DFT results

(211)-oriented tetragonal ZrGe$_{7}$O$_{16}$ surface [I-4, tetragonal]
functional: r²SCAN
remark: may be polar
surface energy: 1.21 J/m²

(100)-oriented monoclinic LiCaY$_{3}$GeS$_{4}$ surface [Cm, monoclinic]
functional: r²SCAN
surface energy: 0.73 J/m²

(100)-oriented orthorhombic Ti$_{2}$TcAl surface [Cmcm, orthorhombic]
functional: r²SCAN
surface energy: 2.47 J/m²

(001)-oriented β-Ta surface [P4$_{2}$/mnm, tetragonal]
functional: r²SCAN
surface energy: 2.76 J/m²
experimental value: Ta (bcc, Im-3m): mean surface energy 2.8 J/m²

(101)-oriented triclinic K$_{4}$Cu$_{2}$Te$_{2}$S surface [P-1, triclinic]
functional: r²SCAN
surface energy: 0.24 J/m²

BaLa2BC2O [Cmcm], (001) surface
functional: r²SCAN
surface energy: 0.51 J/m²

Zr6Sn2C [P21/c], (10-2) surface
functional: r²SCAN
surface energy: 1.60 J/m²

(203)-oriented monoclinic TaIr$_{4}$Si surface [P2$_{1}$/m, monoclinic]
functional: r²SCAN
surface energy: 2.49 J/m²

(001)-oriented orthorhombic NaLiS surface [Pnma, orthorhombic]
functional: r²SCAN
surface energy: 0.54 J/m²

(10-11)-oriented hexagonal Ni$_{2}$Zn$_{3}$Sn$_{2}$ surface [P6$_{3}$/mmc, hexagonal], spin polarization neglected
functional: r²SCAN
remark: perhaps lowered by a distortion
surface energy: 0.85 J/m²

(10-14)-oriented rhombohedral Au$_{2}$ScInO$_{4}$ surface [R-3m, rhombohedral]
functional: r²SCAN+rVV10
surface energy: 0.98 J/m²

(001)-oriented monoclinic Sc$_{6}$GeS$_{3}$ surface [P2$_{1}$/m, monoclinic]
functional: r²SCAN+rVV10
surface energy: 1.30 J/m²